DFT results

At the r2SCAN+rVV10 level, a rearranged, otherwise clean β-Ga2O3(010) slab with HF adsorbed at an areal density of 7.3 nm⁻² (1.37 nm² slab cell) (remark: a rebuilt layer, which a real surface needn't reach) shows a mean Bader charge of added H bonded to 1 O of 0.66 e and a mean H-O bond length for added H bonded to 1 O of 0.982 Å.

At the r2SCAN+rVV10 level, initially bare β-Si3N4(10-10), after replacing 3.0 N per nm² by 3 Cl each (1.32 nm² cell) (remark: a rebuilt layer, which a real surface needn't reach; this coverage is unstable against its neighbours, or a lower structure was missed) shows a mean Bader charge of added Cl bonded to 1 Si of -0.78 e and a mean Cl-Si bond length for added Cl bonded to 1 Si of 2.030 Å.

According to r2SCAN+rVV10, an otherwise bare NiSi(010) slab (Pnma, with b the smallest lattice parameter) carrying 10.6 H adatoms per nm² (1.13 nm² slab cell) (remark: a rebuilt layer, which a real surface needn't reach; the starting surface has a lower form) has a mean Bader charge of added H bonded to 1 Si of -0.67 e and a mean H-Si bond length for added H bonded to 1 Si of 1.492 Å.

According to r2SCAN+rVV10, initially bare Cu(110), after adsorbing 5.6 O per nm² (0.72 nm² cell) (remark: a rebuilt layer, which a real surface needn't reach) has a mean Bader charge of added O bonded to 4 Cu of -1.10 e and a mean O-Cu bond length for added O bonded to 4 Cu of 1.916 Å.

At the r2SCAN+rVV10 level, anatase TiO2(101) with 2.6 HCl per nm² adsorbed on the clean surface (1.16 nm² slab cell) shows a mean Bader charge of added H bonded to 1 O of 0.63 e and a mean H-O bond length for added H bonded to 1 O of 0.966 Å.

According to r2SCAN+rVV10, initially clean GaAs(110) with 4.4 adsorbed HF molecules per nm² (1.35 nm² slab cell) has a mean Bader charge of added H bonded to 1 As of -0.13 e and a mean H-As bond length for added H bonded to 1 As of 1.504 Å.

At the r2SCAN+rVV10 level, initially bare bixbyite In2O3(111), after adsorbing 6.8 HCl per nm² (1.78 nm² cell) (remark: a rebuilt layer, which a real surface needn't reach) shows a mean Bader charge of added Cl bonded to 1 In of -0.61 e and a mean Cl-In bond length for added Cl bonded to 1 In of 2.415 Å.

At the r2SCAN+rVV10 level, Si0.5Ge0.5(100)-(2×1), one H on each dimer atom, with 1.6 H nm⁻² subsequently substituted by Cl (1.23 nm² slab cell) (remark: one random arrangement of the alloy) shows a mean Bader charge of added Cl bonded to 1 Si of -0.78 e and a mean Cl-Si bond length for added Cl bonded to 1 Si of 2.079 Å.

According to r2SCAN+rVV10, Ir(111), with a quarter layer of O in fcc hollows (2×2), after adsorbing 15.7 Cl per nm² (1.02 nm² slab cell) (remark: a rebuilt layer, which a real surface needn't reach) has a mean Bader charge of added Cl bonded to 1 Ir of -0.34 e and a mean Cl-Ir bond length for added Cl bonded to 1 Ir of 2.270 Å.

At the r2SCAN+rVV10 level, Ru(0001) + 5.3 Cl/nm² (adsorbed on the bare surface) (0.76 nm² slab cell) shows a ⟨Q_Bader⟩ for added Cl bound to 3 Ru at an fcc site of -0.49 e and a mean bonded Cl–Ru interatomic distance for added chlorine occupying an fcc hollow and attached to 3 Ru of 2.484 Å.

At the r2SCAN+rVV10 level, an otherwise bare Y2O3(111) slab in the bixbyite structure carrying 6.2 adsorbed HF per nm² (1.94 nm² slab cell) (remark: a rebuilt layer, which a real surface needn't reach) shows a mean Bader charge of added H bonded to 1 O of 0.58 e and a mean H-O bond length for added H bonded to 1 O of 0.965 Å.

At the r2SCAN+rVV10 level, F/Ge(100), coverage 15.6 F nm⁻², adsorbed on the clean p(2×2) buckled-dimer reconstruction (1.28 nm² slab cell) (remark: a rebuilt layer, which a real surface needn't reach) shows a mean Bader charge of added F bonded to 1 Ge of -0.70 e and a mean F-Ge bond length for added F bonded to 1 Ge of 1.728 Å.

At the r2SCAN+rVV10 level, initially bare CoSi2(111), ending in a Si-Co-Si trilayer, after adsorbing 3.6 H per nm² (1.10 nm² slab cell) shows a mean Bader charge (added H bonded to 1 Co and 1 Si) of -0.46 e, a mean H-Co bond length (added H bonded to 1 Co and 1 Si) of 1.591 Å and a mean H-Si bond length (added H bonded to 1 Co and 1 Si) of 1.707 Å.

At the r2SCAN+rVV10 level, MgO(100) from a bare start, with 11.4 O per nm² substituted, each by 2 F (1.41 nm² slab cell) (remark: a rebuilt layer, which a real surface needn't reach; the slab may be too thin) shows an average Bader partial charge on added F with 3-fold Mg coordination and at least one bonded Mg more than 0.6 Å above it of -0.92 e and an average F-Mg bond length for added F bonded to 3 Mg (at least one of them more than 0.6 Å above the F) of 1.988 Å.

At the r2SCAN+rVV10 level, rutile SnO2(110) pre-fluorinated to 4.7 terminal and 4.7 bridging F per nm², with 3.1 HF per nm² subsequently adsorbed (1.29 nm² slab cell) (remark: a rebuilt layer, which a real surface needn't reach; sensitive to the slab's thickness) shows a mean Bader charge of added F bonded to 1 Sn of -0.68 e and a mean F-Sn bond length for added F bonded to 1 Sn of 1.882 Å.

According to r2SCAN+rVV10, Al2O3 (amorphous, OH-terminated, rearranged) with Cl substituted for OH at an areal density of 1.8 nm⁻² (1.11 nm² slab cell) (remark: a rebuilt layer, which a real surface needn't reach; one patch of a glass that a learned potential made) has a mean Bader charge of added Cl bonded to 1 Al of -0.83 e and a mean Cl-Al bond length for added Cl bonded to 1 Al of 2.160 Å.

According to r2SCAN+rVV10, InGaZnO4 (amorphous, OH-terminated, rearranged) with Br substituted for OH at an areal density of 5.2 nm⁻² (1.16 nm² slab cell) (remark: a rebuilt layer, which a real surface needn't reach; one patch of a glass that a learned potential made) has a mean Bader charge of added Br bonded to 1 Ga of -0.53 e and a mean Br-Ga bond length for added Br bonded to 1 Ga of 2.276 Å.

According to r2SCAN+rVV10, initially clean monoclinic HfO2(-111) with 0.8 HCl per nm² adsorbed (1.31 nm² slab cell) has a mean Bader charge of added Cl bonded to 1 Hf of -0.73 e and a mean Cl-Hf bond length for added Cl bonded to 1 Hf of 2.540 Å.

According to r2SCAN+rVV10, Si(100) 2×1 with each dimer OH-capped on one atom and H-capped on the other, the OH-capped atoms all on the same side of the row, and 3.4 F per nm² substituted for OH (1.18 nm² slab cell) has a mean Bader charge of added F bonded to 1 Si of -0.88 e and a mean F-Si bond length for added F bonded to 1 Si of 1.609 Å.

According to r2SCAN+rVV10, a rearranged model of free-OH-bearing amorphous SiO2 with HF adsorbed at an areal density of 0.7 nm⁻² (1.45 nm² slab cell) (remark: a rebuilt layer, which a real surface needn't reach; one patch of a glass that a learned potential made) has a mean Bader charge of added F bonded to 1 Si of -0.86 e and a mean F-Si bond length for added F bonded to 1 Si of 1.574 Å.

According to r2SCAN+rVV10, TiN(100) from a bare start, with 11.2 N per nm² substituted, each by 2 O (0.71 nm² slab cell) (remark: a rebuilt layer, which a real surface needn't reach) has an average Bader partial charge on added O with 3-fold Ti coordination and at least one bonded Ti more than 0.6 Å above it of -1.21 e and an average O-Ti bond length for added O bonded to 3 Ti (at least one of them more than 0.6 Å above the O) of 1.952 Å.

At the r2SCAN+rVV10 level, the clean NiAl(110) surface after uptake of 8.7 H atoms/nm² (0.92 nm² slab cell) shows a mean Bader charge (added H bonded to 1 Al and 2 Ni) of -0.46 e, a mean H-Ni bond length (added H bonded to 1 Al and 2 Ni) of 1.713 Å and a mean H-Al bond length (added H bonded to 1 Al and 2 Ni) of 1.993 Å.

According to r2SCAN+rVV10, initially pristine α-MoO3(010) after substitution of 2 F for each of 3.1 O atoms per nm² (1.29 nm² slab cell) (remark: a rebuilt layer, which a real surface needn't reach; the slab may be too thin) has a mean Bader charge of added F bonded to 1 Mo of -0.57 e and a mean F-Mo bond length for added F bonded to 1 Mo of 1.843 Å.

At the r2SCAN+rVV10 level, Ni(111) + 4.8 H/nm² (adsorbed on the bare surface) (0.62 nm² slab cell) shows a ⟨Q_Bader⟩ for added H bound to 3 Ni at an fcc site of -0.29 e and a mean bonded H–Ni interatomic distance for added hydrogen occupying an fcc hollow and attached to 3 Ni of 1.696 Å.

At the r2SCAN+rVV10 level, the clean RuAl(110) surface after uptake of 8.0 O atoms/nm² (1.00 nm² slab cell) (remark: a rebuilt layer, which a real surface needn't reach; r2SCAN+rVV10's magnetism here may be an artefact) shows a mean Bader charge (added O bonded to 2 Al and 1 Ru) of -1.57 e, a mean O-Al bond length (added O bonded to 2 Al and 1 Ru) of 1.730 Å and a mean O-Ru bond length (added O bonded to 2 Al and 1 Ru) of 2.171 Å.

At the r2SCAN+rVV10 level, initially clean GaN(10-10) with 9.1 adsorbed HF molecules per nm² (0.99 nm² slab cell) (remark: a rebuilt layer, which a real surface needn't reach) shows a mean Bader charge of added F bonded to 1 Ga of -0.77 e and a mean F-Ga bond length for added F bonded to 1 Ga of 1.812 Å.

According to r2SCAN+rVV10, hydroxylated monoclinic ZrO2(-111) with a bridging OH coverage of 4.5 per nm², in which 4.5 OH per nm² have been replaced by F (1.33 nm² slab cell) has a mean Bader charge of added F bonded to 2 Zr of -0.77 e and a mean F-Zr bond length for added F bonded to 2 Zr of 2.154 Å.

According to r2SCAN+rVV10, Al(100) + 12.6 F/nm² (adsorbed on the bare surface) (1.27 nm² slab cell) (remark: a rebuilt layer, which a real surface needn't reach) has a mean Bader charge of added F bonded to 2 Al of -0.92 e and a mean F-Al bond length for added F bonded to 2 Al of 1.851 Å.

At the r2SCAN+rVV10 level, initially bare InP(110), after adsorbing 0.7 HCl per nm² (1.47 nm² cell) shows a mean Bader charge of added Cl bonded to 1 In of -0.64 e and a mean Cl-In bond length for added Cl bonded to 1 In of 2.378 Å.

At the r2SCAN+rVV10 level, AlN(10-10), with one NH2 on each top Al and one H on each top N, after replacing 1.1 NH2 per nm² by Cl (0.93 nm² slab cell) shows a mean Bader charge of added Cl bonded to 1 Al of -0.84 e and a mean Cl-Al bond length for added Cl bonded to 1 Al of 2.181 Å.

At the r2SCAN+rVV10 level, monolayer MoS2, after replacing 8.6 S per nm² by O (1.40 nm² cell) shows a mean Bader charge of added O bonded to 3 Mo of -1.05 e and a mean O-Mo bond length for added O bonded to 3 Mo of 2.117 Å.

According to r2SCAN+rVV10, Mo(110) + 3.6 H/nm² (adsorbed on the bare surface) (0.84 nm² slab cell) has a mean Bader charge of added H bonded to 3 Mo of -0.51 e and a mean H-Mo bond length for added H bonded to 3 Mo of 1.991 Å.